compound, space group, method, remark, result
LiNbO₂(0001) on top of Zr₃GeO₈(101), -, r²SCAN+rVV10 with HSE06 band edges, -, E_v(LiNbO₂) - E_v(Zr₃GeO₈) 3.50 eV; E_c(LiNbO₂) - E_c(Zr₃GeO₈) 0.144 eV
NaInS₂(101̄4)/WSe₂(0001) interface, -, r²SCAN+rVV10, -, work of interfacial separation 0.308 J/m2; shortest interatomic distance across the interface 3.48 Å; interfacial dipole shift 0.0283 eV
HgₓCd₁₋ₓS (x = 0.1875)/CdₓMg₁₋ₓS (x = 0.875) on InP(001), -, HSE06 with spin–orbit coupling, -, E_c(Cd₀.₈₇₅Mg₀.₁₂₅S) - E_c(Hg₀.₁₈₇₅Cd₀.₈₁₂₅S) 0.391 eV; E_v(Hg₀.₁₈₇₅Cd₀.₈₁₂₅S) - E_v(Cd₀.₈₇₅Mg₀.₁₂₅S) 0.191 eV; calculated band gap E_g of Hg₀.₁₈₇₅Cd₀.₈₁₂₅S 1.73 eV; calculated band gap E_g of Cd₀.₈₇₅Mg₀.₁₂₅S 2.31 eV
SnO(001)/BaI₂(100) interface, -, r²SCAN+rVV10, -, work of interfacial separation 0.197 J/m2; shortest interatomic distance across the interface 3.87 Å; interfacial dipole shift -0.0120 eV
AgInTe₂(110)/hexagonal MoTe₂(0001) interface, -, r²SCAN+rVV10, -, work of interfacial separation 0.211 J/m2; shortest interatomic distance across the interface 3.59 Å; interfacial dipole shift 0.00692 eV
film of Yb₃Si₅(101̄0) on As₂Te₃(100), -, r²SCAN+rVV10 with HSE06 band edges, this method failed a lab check: a barrier's change between two metals on one substrate, Schottky barrier to the conduction band 0.224 eV; Schottky barrier to the valence band 0.441 eV
"As₂Te₃(100) on top of Ge(111), lattice match 2", -, r²SCAN+rVV10 with HSE06 band edges, -, E_v(As₂Te₃) - E_v(Ge) -0.344 eV; E_c(As₂Te₃) - E_c(Ge) -0.350 eV
CuTe(001)/hexagonal BN(0001) interface, -, r²SCAN+rVV10, -, shortest interatomic distance across the interface 3.59 Å; interfacial dipole shift 0.200 eV
"Mg₃NF₃(100) on top of LaOF(100), lattice match 2", -, r²SCAN+rVV10 with HSE06 band edges, -, E_v(Mg₃NF₃) - E_v(LaOF) 1.18 eV; E_c(Mg₃NF₃) - E_c(LaOF) 0.269 eV
SnS₂(0001)/MgPSe₃(0001) interface, -, r²SCAN+rVV10, -, work of interfacial separation 0.264 J/m2; shortest interatomic distance across the interface 3.79 Å; interfacial dipole shift 0.0692 eV
V₂MnSi₆, C222, r²SCAN, -, mass per unit volume 4.96 g/cm³; decomposition energy (negative if stable) 22 meV/atom; atomization energy per atom 4.88 eV/atom; electronic density of states at the Fermi level N(E_F) 0.24 per eV per atom
Im-3m Ta(110) on F-43m CuBr(110), -, r²SCAN+rVV10, this method failed a lab check: work of separation, work of interfacial separation 2.54 J/m2